Computed values

| crystal | space group | case | method | remark | result |
|---|---|---|---|---|---|
| Al(CH3)3(a) + RuF5(a) → Al(CH3)3F(a) + RuF4(a) on a Ru(0001) surface | - | - | rev-vdW-DF2 | this method missed its lab check; a lower path, on which other bonds change too, may exist; the barrier may be far too high, as the top wasn't joined to the reactant; no saddle, as the path falls straight to the products; further bonds break past the saddle | energy of the proposed path's top above the separately adsorbed reactants 0.43 eV |
| α-cristobalite SiO2(101) surface with 4.9 single silanol groups per nm² | - | band of the antisymmetric C-H stretch of CH3 bonded to N (2 modes per cell) at the reacting site after the step O-HfCl3* + Me2NNH2 → O-HfCl2(NHNMe2)* + HCl (earlier: HfCl4 binds at O-H and loses Cl as HCl), supercell cross-section 1.6 nm² | PBEsol | such values missed their lab check in r2SCAN+rVV10; the product may have lower forms | harmonic wavenumber (intensity-weighted mean) 3073 cm-1 |
| GaAl3P4 | #215 | Re at the Ga position (Re_Ga), ordered phase of the alloy | r²SCAN with HSE06 band edges | - | zero phonon line (electron capture at charge +1) 1.37 eV; relaxation energy (electron capture at charge +1) 0.12 eV; emission width at 300 K (electron capture at charge +1) 0.19 eV |
| hydroxylated anatase TiO2(001) at a terminal OH coverage of 4.7 nm⁻² | - | O atom (bonded to P, and to Ti of the surface) of intact adsorbed BuPO3H2, adsorption density 0.78 nm⁻² | PBEsol ΔSCF on r²SCAN+rVV10 geometries | not checked against measurements; the real surface's full reconstruction is left out | core-level O 1s binding-energy shift (relative to O bonded to P in gaseous BuPO3H2) 0.17 eV |
| monoclinic HfO2 | P21/c | interstitial Fe, net spin 3 μB at charge +1 and 2 μB at charge 0 | r²SCAN | such energies were too low in their lab check | vertical photoionization energy (electron release from charge 0) 1.85 eV |
| Si(100)-(2×1), with one H on each dimer atom | - | reaction Si-H* + InEt3 → Si-InEt2* + C2H6 (ligand exchange on a hydrogen-ended surface), 1.18 nm² cell | HSE06-D3(BJ)//r²SCAN+rVV10 with a ωB97M-V cluster correction | not checked against measurements | adsorption energy before reaction (negative if bound) -0.78 eV; reaction energy (from the separated reactants to the separated products) -1.35 eV; reaction energy (from the separated reactants to the adsorbed products, before desorption) -1.72 eV; desorption energy of the gaseous product 0.37 eV |
| (011) twin grain boundary in MnP-type NiSi decorated with interstitial O atoms | - | 1.51 solute atoms/nm² | PBEsol | not checked against measurements | segregation energy from the same sort of site in bulk NiSi (negative if bound) (most stable site) -0.46 eV |
| (0001)-oriented α-Al2O3 with a hydroxylated surface (15.3 bridging OH sites/nm²) | - | band of the antisymmetric Al-O stretch of OH bonded to two Al (one mode per cell) at the reacting site after the step O-H* + O-HfCl3* → (O)2HfCl2* + HCl (earlier: HfCl4 binds at O-H and loses Cl as HCl), supercell cross-section 1.4 nm² | PBEsol | the product may have lower forms | mean length of the stretching bonds 1.844 Å |
| vacant As site near the interface of Al2O3 with As-terminated GaAs(001) | - | 0.7 Å into the GaAs from interface 1, the upper As-terminated (001) face of GaAs against Al2O3, at a site bonded to 2 Al + 2 Ga, Fermi level at the VBM of GaAs, against grey As | r²SCAN | one site in one model; includes a wider rearrangement of the stack; the defect moves or rebonds away from this site; not checked against measurements | formation energy (charge -1) 3.07 eV |
| SiH2I2* scission to SiH2I* + I* on Si-terminated IrSi (011) (axis convention b < a < c) precovered by 19.1 Ir nm⁻² | - | cell cross-section 1.57 nm^2 | optB88-vdW//rev-vdW-DF2 | the same calculation in rev-vdW-DF2 missed its lab check on clean surfaces' barriers; it may split as it lands; the surface itself rearranges; the saddle is mainly another motion than the bond's breaking | activation barrier from the adsorbed reactant 0.35 eV |
| elementary step SiIOC(CH3)(CHC(CH3)(O))* → SiOC(CH3)(CHC(CH3)(O))* + I* over the Co/Si-terminated CoSi2(110) slab | - | - | harmonic transition-state theory on optB88-vdW//rev-vdW-DF2 | the same calculation in rev-vdW-DF2 missed its lab check on barriers; DFT didn't follow the whole path | log10 of the forward rate constant in s⁻¹ (200 °C) 9.0; log10 of the forward rate constant in s⁻¹ (300 °C) 9.6; log10 of the forward rate constant in s⁻¹ (400 °C) 10.1; log10 of the backward rate constant in s⁻¹ (300 °C, per site at unit coverages) 10.4 |
| a-InZnO (In:Zn = 1:2) | - | In atom (bonded to 5 O; 3.90 Å from the defect) at an O vacancy holding two H (charge +2; as one H on metal and a hydroxyl; the missing O was bonded to 2 In and 1 Zn; nearest metals Zn at 1.9 Å, In at 2.0 Å, In at 2.0 Å, In at 3.2 Å and Zn at 3.9 Å) | r²SCAN | not checked against measurements; a learned potential made the glass; without the cell's charged background, about 0.2 eV higher per unit of positive charge; with the core hole its sign may differ | initial-state In 1s binding-energy shift (relative to its element's mean in the defect-free film) 0.29 eV; initial-state In 1s binding-energy shift (relative to the same atom without the defect) 0.08 eV |
| 6-cation-layer (0001) free-standing slab of La2O3 in the hexagonal P-3m1 phase | - | Miller indices for a 3.9 × 3.9 × 6.1 Å cell, 2×2 supercell, unpassivated, 2 Sr_La + 1 V_O per 53 Å² cell, dopants in the subsurface cation layer | one-shot HSE06 on r²SCAN+rVV10 orbitals and geometries | not checked against measurements | solution energy (taking up rock-salt SrO and giving off hexagonal La2O3) 0.617 eV per Sr |
| short-circuited Pt(111)/Pca2_1-HfO2(001)/Pt(111) heterostructure | - | single-domain film of 8 cation layers, sharp interfaces, fcc Pt electrodes strained to the film lattice, P relative to cubic fluorite | LDA on r²SCAN+rVV10 geometries | the same calculation in r2SCAN+rVV10 missed its lab check; the electrode is strained by up to 6.2%; an electrode reconstructed; includes any change in the interface's bonding | change in the electron barrier on polarization switching (pointing away from the electrode minus toward it) -0.52 eV |
| β-Ga2O3 | - | Mg at the Ga position adjacent to a native Ga interstitial (Mg_Ga–Ga_i), charge +1, spin 1/2, on the Ga site with 6 O at a mean 2.00 Å, about C1 symmetry, nucleus: O with 3 Ga at 1.82 to 1.84 Å, 1.82 Å from the atom with the most spin | PBEsol on HSE06 geometries | this charge is never the stable one | isotropic ¹⁷O hyperfine coupling a -82.4 MHz; axial ¹⁷O hyperfine coupling b (A∥ = a + 2b) -6.47 MHz; quadrupole coupling eQVzz/h of ¹⁷O 6.21 MHz; net spin on the atom (in its Voronoi cell) 0.051 electrons |
| a-InGaO (In:Ga = 3:1) | - | O atom (bonded to 3 In and 1 Ga at 2.07 to 2.39 Å), pristine structure from quench run 5 | HSE06 on r²SCAN geometries | such values missed their lab check; a learned potential made the glass; the sign means little, as η is near 1 | quadrupole coupling C_Q of ¹⁷O 1.29 MHz |